DFT results

1. InAlSb2 (P-4m2), neutral In vacancy, 32-atom cell: HSE06 hybrid DFT (remark: doubtful: the k-mesh, or the interpolation on it, may be too coarse) net spin moment of the cell 3 μB, largest spin moment on one atom 0.318 μB
2. IrS₂O₈ (No. 12), chlorine atom occupying an oxygen lattice site (Cl(O)) (site 1 of 3), 1 out of 24: r2SCAN+D3(BJ) net spin moment of the cell 2 μB, largest spin moment on one atom 0.470 μB
3. sphalerite (ZnS), rhodium atom occupying a zinc lattice site (Rh(Zn)), 12.5% Rh-doped: LAK net spin moment of the cell 3 μB, largest spin moment on one atom 1.870 μB
4. NbMo₂Se₆, neutral vacant selenium site (Va(Se)) (next to 3 Mo) in a sheet, 27 atoms/cell: HSE06+SOC net spin moment of the cell 0.998 μB, largest spin moment on one atom 0.391 μB, largest orbital moment on one atom, in size 0.147 μB